Computed values

LDA run on hexagonal delafossite YCuO2, (10-10) in-plane biaxial strain of +2.4% (remark: doubtful) finished: m_h* (harmonic average over directions) = 1.663 m_0